{"formula": "CaCdIn4Se4S4", "sg": "F-43m", "xc": "HSE", "computed energy gap [eV]": 1.66}
{"formula": "Na15Mg4Al7Sn4O30", "sg": "C2", "xc": "HSE", "computed energy gap [eV]": 4.91}